First-principles data

| Formula | Space group | Case | Functional | Result |
|---|---|---|---|---|
| magnesium yttrium arsenide (Mg2YAs2) | P-3m1 | (10-11)-oriented surface, 13.1 Å film | PBEsol | average DOS within approximately ±0.2 eV of the Fermi level 0.359 states/eV per atom |
| iron boride (Fe2B) | I4/mcm | Cu(Fe) center, 1 in 16 | PBEsol | ΔE_sub 1.07 eV |